Within r2SCAN + Boltzmann transport with electron-phonon scattering, InBi (space group P4/nmm) (remark: this method missed its lab check on Hall coefficients for a constant mean free path; without dispersion, so weakly bound layers or chains may lie too far apart; the functionals disagree on the Hall coefficient's sign) is found to have an ordinary Hall coefficient for B ∥ a and ωcτ ≪ 1 at 295 K (RH < 0 for electrons) of -15.6 ×10⁻¹⁰ m³/C, a RH (ordinary, B → 0, B ∥ c, T = 295 K, negative if electron-like) of -9.49 ×10⁻¹⁰ m³/C, an ordinary Hall effect (OHE) coefficient averaged over orientations at 295 K (weak field, negative for electrons) of -13.5 ×10⁻¹⁰ m³/C and a phonon-limited μH at 295 K (from directional averages) of 28 cm2/V·s. Zr(NMe2)4 adsorbed on bare W(110) (adsorbed as the whole molecule, 0.88 per square nanometre) was studied in r2SCAN+rVV10 (remark: at best metastable, as a reacted form is lower in r2SCAN+rVV10), where its adsorbate charge state from Bader charge analysis (net charge, electron gain negative) equals -0.42 e and its work function change upon adsorption equals -1.85 eV.